crystal & symmetry & theory & V/N [Å³ per atom] \\
\hline
triclinic LiMg$_{2}$ZnInO$_{5}$ & P1, No. 1 & r²SCAN & 12 \\
Mg3ZnN & Pm-3m & r2SCAN+rVV10 & 15 \\
orthorhombic LaSn & Pnma, No. 62 & r²SCAN & 32 \\
Ca6Au2Si9 & Fmm2 & r²SCAN & 22 \\
tetragonal NaSbN$_{2}$ & I$\bar{4}$2d, No. 122 & r2SCAN+rVV10 & 15 \\
KS4Ti2 & P21/m, No. 11 & r²SCAN & 23 \\
ScInAl2O6 & Pmc21 & r²SCAN & 10 \\
Y3InSe5 & P21/m & r2SCAN+rVV10 & 28 \\
tetragonal Nb$_{2}$Pt$_{6}$B & I4/mcm, No. 140 & r2SCAN+rVV10 & 15 \\
hexagonal Ti$_{16}$Ga$_{7}$C$_{8}$Br & P$\bar{6}$m2, No. 187 & r²SCAN & 14 \\
monoclinic K$_{2}$Ni(CN)$_{4}$ & P2$_{1}$/c, No. 14 & r²SCAN & 19 \\
monoclinic NiIrGe$_{2}$ & P2$_{1}$, No. 4 & r2SCAN+rVV10 & 14 \\
hexagonal WOs$_{3}$ & P6$_{3}$/mmc, No. 194 & r²SCAN & 14 \\
orthorhombic LaPd$_{2}$Ge & Pnma, No. 62 & r²SCAN & 20 \\
monoclinic BaSr$_{3}$Mg$_{8}$N$_{8}$ & P2/m, No. 10 & r2SCAN+rVV10 & 15 \\
Mg2TiO4 & P4122 & HSE06 & 11 \\